compound & space group & case & functional & remark & result \\
\hline
hydrogenated amorphous silicon carbide (SiC:H) with 42% H (modelled as Si40C44H60) & - & one Xe atom, at one cell's bottleneck, in a ring of 14 Si and 11 C atoms, centred 1.14 Å from the nearest atom of the undisturbed glass, closest contact Xe to H 2.35 Å & r2SCAN+rVV10 & not checked against measurements; the glass is a bond-switching model & barrier to permeation (highest point of the easiest path through the glass, relative to the free gas) 4.42 eV; barrier to diffusion (highest point of the easiest path through the glass, relative to the lowest site) 3.28 eV; zero-point correction to the barrier to permeation 0.02 eV \\
Mg substituting for Ru at the Σ5 (310)[001] symmetric tilt grain boundary in RuAl with the CsCl structure & - & lowest-energy site, one solute atom per 0.84 nm² & r2SCAN & - & shortest Mg-Al distance from the solute 2.51 Å; shortest Mg-Ru distance from the solute 2.56 Å; Bader charge of the Mg solute 1.58 e; Voronoi volume of the Mg solute 16.7 Å³ \\
free-standing (110) slab of monoclinic (P21/c) ZrO$_2$ with 8 cation layers & - & both in-plane lattice parameters strained by +1.5%, bare faces & r2SCAN+rVV10 & not checked against measurements & surface energy (mean of both faces, relative to the equally strained crystal) 1.65 J/m2; energy relative to the bulk monoclinic (P21/c) phase without strain 527.5 meV per cation; energy of the equally strained crystal that it was cut from relative to the bulk monoclinic (P21/c) phase without strain 15.4 meV per cation; magnitude of the difference between its faces' vacuum levels 0.00 eV \\
bare W(110) & - & surface W atom (bonded to H and 10 W, and to N and C of the adsorbate; 0.2 Å above the adsorbate-free surface's top heavy atom; one of 2 alike) beside reacted Ti(NMe2)4 (split into C8H23N4Ti (on W) and H (on W)), coverage 0.88 per nm² & r2SCAN ΔSCF on r2SCAN+rVV10 geometries & its lab check passed, but had no case like this; other products may be lower & core-level W 4f7/2 binding energy (from the Fermi level, calibrated to one measured line) 31.53 eV; core-level W 4f7/2 binding-energy shift (relative to the substrate's own line) 0.14 eV; initial-state part of the W 4f7/2 shift (relative to the substrate's own line) 0.24 eV; final-state (screening) part of the W 4f7/2 shift (relative to the substrate's own line) -0.10 eV \\
TiN & - & platinum dopant on a titanium site & r2SCAN & not checked against measurements & relaxation volume 6.7 Å³; slope of the formation energy with tensile biaxial strain in the (001) plane (minimum over orientations) -219 meV/%; slope of the formation energy with tensile biaxial strain in the (001) plane (maximum over orientations) -146 meV/%; slope of the formation energy with tensile strain under uniaxial stress along [100] (minimum over orientations) -119 meV/%; slope of the formation energy with tensile strain under uniaxial stress along [100] (maximum over orientations) -60 meV/% \\
InGaZnO$_4$ & P2/m & tin–vacancy defect pair (Sn$_\text{Ga}$–V$_\text{Ga}$), Ga and Zn ordered in rows, charge -1, spin 1/2, about C1 symmetry, nucleus: Zn with 4 O at 1.96 to 1.99 Å, 1.99 Å from the atom with the most spin & r2SCAN on HSE06 geometries & this charge is never the stable one & quadrupole coupling eQVzz/h of ⁶⁷Zn 9.90 MHz; net spin on the atom (in its Voronoi cell) 0.011 electrons \\
2H-WSe$_2$ & - & oxygen dopant on a selenium site, C_3v-symmetric center with charge 0, 2H host at measured lattice parameters & RPBE & - & mean distance from O to 3 W neighbours (for the defect's O) 2.088 Å \\
Si(OSiH$_3$)$_3$-GeH$_3$ + HF$_2$⁻(aq) (Si–Ge cleavage, cluster model of SiGe under native oxide) & - & 3 added explicit waters, c(etchant) = 1 mol/L, along the associative path & ωB97M-V/SMD//B3LYP-D4 & this method missed its lab check & Gibbs energy of the reactant complex relative to the separated reactants (25 °C) 36.6 kJ/mol; Gibbs energy of the first transition state relative to the separated reactants (Si-F forms, 25 °C) 43.9 kJ/mol; Gibbs energy of the first intermediate relative to the separated reactants (adduct, 25 °C) 33.0 kJ/mol; Gibbs energy of the second transition state relative to the separated reactants (Si-Ge breaks, 25 °C) 59.4 kJ/mol; Gibbs energy of the second intermediate relative to the separated reactants (with the bond broken and a new group on the center, 25 °C) 23.6 kJ/mol; Gibbs energy of the third transition state relative to the separated reactants (2 H transfers, 25 °C) 33.7 kJ/mol \\
the gas-phase dissociative ionization e⁻ + NiCl2(NHMe2) → NiCl(NHMe2)⁺ + Cl + 2 e⁻ & - & - & B2GP-PLYP-D3(BJ)//ωB97X-D3(BJ) & not checked against measurements & thermochemical threshold energy at 0 K 10.89 eV \\
V_O in a-Ga-Zn-O (Ga:Zn = 5:1) & - & 174-atom supercell, sample 3 & HISS + transition-state theory with r2SCAN prefactors & a learned potential made the glass; not checked against measurements; the highest saddle's energy is only estimated; corrected for the glass's own relaxation & activation energy of the defect's diffusivity (charge +2, 100 to 400 °C) 1.65 eV; log10 of the diffusivity's Arrhenius prefactor in cm²/s (charge +2, 100 to 400 °C) -0.5 \\
Si & - & indium–iron defect pair (In$_\text{Si}$–Fe$_\text{i}$), charge 0, spin 3/2, about C2v symmetry, nucleus: Si with 4 Si at 2.35 to 2.39 Å and 1 Fe at 2.81 Å, 2.81 Å from the atom with the most spin & DD-PBE0 on HSE06 geometries & the isotropic part lacks core polarization & isotropic ²⁹Si hyperfine coupling a -4.90 MHz; axial ²⁹Si hyperfine coupling b (A∥ = a + 2b) 0.82 MHz \\
(111) surface of iridium with 25% of its fcc hollows occupied by oxygen in a 2×2 superstructure & - & C atom (in C5H5; bonded to H and 2 C, and to Ir of the surface; one of 5 alike) of the adsorbed product of the step RuCp2 → Ru(C5H5)* + C5H5*, coverage 0.98 × 10¹⁴ cm⁻² & RPBE ΔSCF on r2SCAN+rVV10 geometries & not checked against measurements; the product may have lower forms & core-level C 1s binding-energy shift (relative to C bonded to H, 2 C and Ru in gaseous RuCp2, after adding the adsorbate-free surface's work function) -0.42 eV \\